orthorhombic HfSi2 (Cmcm, no. 63), silicon self-interstitial (Si_{i})
functional: r2SCAN + dilute-defect thermodynamics
remark: not checked against measurements
effective formation energy at low temperature (stoichiometric crystal): 3.62 eV

formation of In(SiCl2F)F2 from InF3 and SiCl2 via gas-phase insertion
functional: CCSD(T)//ωB97X-D3(BJ)
reaction enthalpy at 298 K: -278.4 kJ/mol

3C-SiC (F-43m, no. 216), iron substituting for silicon (FeSi), charge +1, 1 unpaired electron, no free-carrier scattering
functional: r2SCAN + T-matrix and Boltzmann transport
remark: this method missed its lab check on dopants that give free carriers; the defect's scattering is probably a little low; leaves out scattering by the defect's spin or reorientation; may not be converged in the phonon mesh
lattice thermal conductivity at 300 K (1e17 defects/cm³): 504 W/(m K)
lattice thermal conductivity at 300 K (1e18 defects/cm³): 494 W/(m K)
lattice thermal conductivity at 300 K (1e19 defects/cm³): 431 W/(m K)
lattice thermal conductivity at 300 K (1e20 defects/cm³): 272 W/(m K)
lattice thermal conductivity at 300 K (1e21 defects/cm³): 131 W/(m K)

TiO2 in the rutile structure with Ti partially replaced by La and V (1 and 1, respectively, in 8 formula units), lowest arrangement found, stress-free, space group P1, the ideal rutile cell's axes a ≤ b
functional: LDA
remark: the same calculation in r2SCAN+rVV10 missed its lab check; the rutile cell is partly reconstructed; the cell is polar, so this may be a frozen ferroelectric's response; undoped rutile TiO2 comes out much too soft
soft-mode frequency along a: 255 cm-1
soft-mode frequency along b: 64 cm-1
soft-mode frequency along c: 100 cm-1
soft-mode share of the ionic permittivity along a: 0.16
soft-mode share of the ionic permittivity along b: 0.14
soft-mode share of the ionic permittivity along c: 0.35

amorphous indium zinc oxide with an atomic In:Zn ratio of 1:1, O atom (bonded to 2 In and 2 Zn; 3.15 Å from the defect) at an O vacancy (charge +2; the missing O was bonded to 3 In and 1 Zn; nearest metals Zn at 2.1 Å, In at 2.4 Å, In at 2.6 Å, In at 2.7 Å and Zn at 2.8 Å)
functional: r2SCAN
remark: such values missed their lab check; a learned potential made the glass
quadrupole coupling C_Q of ¹⁷O: -1.91 MHz
field-gradient asymmetry η: 0.67

Si4O5N2/Si(001), interstitial H (charge -1; 1.9 Å into the Si from the interface; nearest its centre are H at 0.0 Å, Si at 1.7 Å and Si at 1.8 Å) in a stack
functional: PBEsol on HSE06 geometries
remark: atoms' shifts narrowly missed their lab check; one small model of the interface
initial-state Si 2p binding-energy shift caused by the defect (one atom 4.1 Å from the defect's centre): -0.57 eV
initial-state O 1s binding-energy shift caused by the defect (one atom 4.1 Å from the defect's centre): -0.30 eV
initial-state Si 2p binding-energy shift caused by the defect (one atom 4.2 Å from the defect's centre): -0.34 eV

bare NiSi(010), in the setting Pnma, whose b is the shortest axis, surface Ni atom (bonded to 4 Si, and to C and Zn of the adsorbate; 0.2 Å above the adsorbate-free surface's top heavy atom) beside reacted ZnMe2 (split into CH3Zn (on Ni and Si) and CH3 (on Si)), coverage 0.89 per nm²
functional: r2SCAN ΔSCF on r2SCAN+rVV10 geometries
remark: its lab check passed, but had no case like this; the thin slab distorts; the surface is metastable, as it has a lower form; other products may be lower
core-level Ni 2p3/2 binding-energy shift (relative to the substrate's own line): -0.79 eV
initial-state part of the Ni 2p3/2 shift (relative to the substrate's own line): -0.77 eV
final-state (screening) part of the Ni 2p3/2 shift (relative to the substrate's own line): -0.02 eV

reactant complex of the gas-phase reaction Mo(MeCp)(CO)(NO) + cyclo[NHSiH2NHSiH2] → MoH(cyclo[NSiH2NHSiH2])(MeCp)(CO)(NO), singlet; second reactant: a molecular model of a silazane ring of two Si; surface modeled: silicon nitride
functional: ωB97M-V//ωB97X-D3(BJ)
remark: not checked against measurements; a structure keeps a stray imaginary mode
enthalpy at 298 K relative to the separated reactants: -162.0 kJ/mol

hexagonal GaN, defect pair of a gallium vacancy and a nitrogen vacancy (VGa–VN), charge +2, spin 1, about Cs symmetry
functional: DD-PBE0 on HSE06 geometries
net spin on all the Ga atoms: -0.02 electrons
net spin on all the N atoms: 2.02 electrons

reaction HF + Te(GeH3)(GeH2OH) → TeH(GeH3) + GeH2F(OH) in aqueous solution, undissociated molecules at 1 mol/L in pure water, no explicit solvent
functional: ωB97M-V/SMD//B3LYP-D4
remark: checked against only a few measurements; the continuum hydrates HF too weakly
Gibbs energy of reaction at 25 °C: -14.3 kJ/mol
electronic energy of reaction: 1.2 kJ/mol

Si impurity at the Sigma 11 (113) symmetric tilt boundary about [1-10] in fcc Ir, one solute atom per 0.86 nm²
functional: PBEsol
remark: only its sign in r2SCAN was checked against measurements
Rice-Wang change in the work of separation per solute atom (negative if embrittling) (solute left where the cleavage finds it): -0.88 eV

perovskite-type SrTiO3 in which barium replaces 3 of the strontium atoms in 4 formula units, lowest arrangement found, (111) film clamped to the lattice of SrRuO3, space group Pm, pseudocubic axes a ≤ b ≤ c, single domain at 0 K and fixed strain
functional: r2SCAN+rVV10 with PBEsol's Born charges and ε∞
remark: this method missed its lab check; functionals disagree over twofold along one direction; for one orientation of the dopants; the cell is polar, so this may be a frozen ferroelectric's response; omits the quantum motion that keeps real SrTiO3 non-polar
lowest principal static permittivity: 63.3
middle principal static permittivity: 97.8
highest principal static permittivity: 99.6

bare (-111) surface of monoclinic HfO2, reaction Hf* + TiF4(g) → [1 Ti in Hf's place]* + HfF4(g) at a top Hf atom (originally bonded to 6 O), 1.31 nm² cell
functional: HSE06-D3(BJ)//r2SCAN+rVV10
remark: not checked against measurements
reaction energy of the conversion: 0.82 eV

Hf(NH2)Cl3(ads) → Hf(NH2)Cl2(ads) + Cl(ads) on HfN(100) with mixed Hf/N termination
functional: RPBE//rev-vdW-DF2
remark: the program warned about an electronic state
activation barrier from the adsorbed reactant: 1.12 eV

an antiparallel bilayer of WSi2N4 on MoSi2N4 in AbBcBbA CbBaBbC stacking, sites lettered from the bottom, anions in capitals, strained to a common lattice
functional: HSE06-D3(BJ) on r2SCAN+rVV10 geometries
remark: not checked against measurements
electrostatic potential step (vacuum above minus below): 0.1 mV

Y2Si2O7 with an amorphous structure, reaction Si-O + H2O → Si-OH + H-O of one molecule with one Si-O bond, at one 1.66 Å bond picked as typical, with the attacked Si bonded to 4 O, and the leaving O to 1 Si and 2 Y at angles of 99° and 126° to the bond
functional: transition-state theory on r2SCAN+rVV10
remark: not checked against measurements; a learned potential made the glass; other bonds change too; the search is unsure in glasses with a metal; rough, as the saddle's unstable mode wasn't resolved; a higher saddle may lie on the way; no tunnelling or back reaction
log10 of the rate per bond in s⁻¹ (in equilibrium with the gas at 1 bar, 400 °C): -5.2
log10 of the rate per bond in s⁻¹ (in equilibrium with the gas at 1 bar, 900 °C): -1.0

bare WC(0001), ending in W, reaction Ru(EtCp)2 → C14H17Ru* + H* (by C-H scission; Ru(EtCp)2 = bis(ethylcyclopentadienyl)ruthenium) at a full inhibitor layer of aniline (bound by aniline → C6H6N* + ½ H2; 3.4 per nm²), less one molecule per cell,, 0.88 nm² cell, gas at 10 Pa
functional: transition-state theory on optB88-vdW//r2SCAN+rVV10
remark: not checked against measurements; crowded by its periodic images; with estimated vibrations
Arrhenius activation energy of the reaction from the adsorbed state (250 °C): 0.44 eV
log10 of the rate constant of the reaction from the adsorbed state in s⁻¹ (250 °C): 9.1

gas-phase reaction Zr(NEt2)4 → Zr(NHEt)(NEt2)3 + C2H4
functional: transition-state theory on PBE0-D3(BJ)
remark: not checked against measurements
log10 of the high-pressure rate constant in s⁻¹ (200 °C): -15.8
log10 of the high-pressure rate constant in s⁻¹ (300 °C): -10.7
log10 of the high-pressure rate constant in s⁻¹ (400 °C): -7.2

the reaction CH3CH* + O* → CH2CH* + OH* on Mo(321)
functional: rev-vdW-DF2
remark: this method missed its lab check
activation barrier from the separately adsorbed reactants: 1.03 eV

the reaction Ru(EtCp)2* → Ru(EtCp)* + (EtCp)* on Ru(0001) precovered with 3.8 NH per nm², 1.59 nm² cell
functional: harmonic transition-state theory on RPBE//rev-vdW-DF2
remark: a lower path, on which other bonds change too, may exist; the path may rise further; only an estimate, as no saddle converged; may be too fast, as any rise to the separated fragments isn't counted
log10 of the reaction probability per collision from the gas (300 °C, if the layer doesn't block it): -32.8

clean Si0.5Ge0.5(001)-2×1, band of the symmetric Ge-H stretch of GeH3 bonded to Si (one mode per cell) at the reacting site after the step GeH4(g) → GeH3* + H* (at the two atoms of one dimer (bare Si and bare Si)), 2.5 nm² cell
functional: r2SCAN+rVV10
remark: the product may have lower forms
mean length of the stretching bonds: 1.532 Å
Cartesian force constant between the bond's two atoms (along the bond): 15.5 eV/Å²

gaseous SnH(OH)2⁺, singlet, cation of: hydridodihydroxotin
functional: ωB97X-D3(BJ)
Sn-H distance (center to ligand): 1.667 Å
Sn-O distance (center to ligand): 1.881 Å
smallest H-Sn-O angle: 121 degrees
largest H-Sn-O angle: 130 degrees
O-Sn-O angle: 110 degrees

orthorhombic Rh2Si (Pnma, no. 62), rhodium vacancy (VRh)
functional: RPBE + transition-state theory with r2SCAN vibrations
remark: the same calculation in r2SCAN missed its lab check on diffusion in compounds
log10 of the defect's own diffusion coefficient in cm²/s at 300 °C (along c): -13.4

amorphous In-Ga-Zn oxide (In:Ga:Zn = 5:1:3), In atom (neighbours O at 2.12, 2.19, 2.21, 2.26 and 2.26 Å; nearest metal In at 3.11 Å; 2.02 Å from the defect) with the most spin in its sphere at an O vacancy (charge +1; the missing O was bonded to 4 In; nearest metals In at 2.0 Å, In at 2.0 Å, In at 2.3 Å, In at 3.6 Å and In at 3.7 Å)
functional: HSE06 on r2SCAN geometries
remark: a learned potential made the glass; it may ionize in a larger cell; this form is never the stable one in HSE06
net s spin on the atom (in its PAW sphere): 0.057 electrons
net p spin on the atom (in its PAW sphere): 0.039 electrons
net d spin on the atom (in its PAW sphere): 0.008 electrons